| Compound | System | Theory | Remark | Si segregation energy relative to the slab centre (negative if favourable) [eV per Si] |
|---|---|---|---|---|
| slab model of the orthorhombic Pca21 HfO2 (100) surface (free-standing, 6 cation layers) | polar axis c, 1×2 cell, bare, doped with 1 Si for Hf per 51 Å² cell, dopants in the outermost cation layer | r2SCAN+rVV10 | this method missed its lab check; the doped film is only metastable; includes the doped film's leaving its phase with the dopants in the middle | -0.527 |
| slab model of the orthorhombic Pca21 ZrO2 (100) surface (free-standing, 6 cation layers) | polar axis c, 1×2 cell, bare, doped with 1 Si for Zr per 51 Å² cell, dopants in the second cation layer | PBEsol on r2SCAN+rVV10 geometries | the same calculation in r2SCAN+rVV10 missed its lab check; includes the doped film's leaving its phase; includes the doped film's leaving its phase with the dopants in the middle | 0.007 |